{"compound": "rearranged form of amorphous Al2O3 with F", "system": "recoil ejection of O from the surface, kick along the outward normal to the O atom, which has 2 O-Al bonds to the surface and lies 2.28 Å below the highest atom, 1.11 nm² cell at 0 K", "method": "HSE06 on r2SCAN geometries", "remark": "not checked against measurements; a learned potential made the glass", "unrelaxed removal energy of neutral O (all atoms fixed) [eV]": 8.83}